DFT results

Crystal, Space group, System, Functional, non-dissociative N2 adsorption energy with the RPBE functional [eV]
Hf3 Sc1 Si4, "Pm, no. 6", (012) surface, RPBE, -0.39
FeCo3Al2, P4/mmm, (110) surface, RPBE, -0.47
Ba1 La1 Si2, "Cmcm, no. 63", (010) surface, RPBE, -0.60
Al1 Fe2 Mo1, "Fm-3m, no. 225", (110) surface, RPBE, -0.38
Ge4 Sc1 Th1, "Amm2, no. 38", (102) surface, RPBE, -0.26
Ge1 La1 Sb1, "Cmcm, no. 63", (130) surface, RPBE, -0.26
Ag8 Ca19 N7, "Fm-3m, no. 225", (100) surface, RPBE, -0.08
Ge1 Ho1 Nb1, "P4/nmm, no. 129", (001) surface, RPBE, -0.64
WMoSi4, P4/mmm, (110) surface, RPBE, -0.69
Th2Zr3Si4, P41212, (110) surface, RPBE, -2.04
Ca3 Ga3 Rh1, "C2/m, no. 12", (20-1) surface, RPBE, -0.14
ZrNbRh6, P63/mmc, (0001) surface, RPBE, -0.33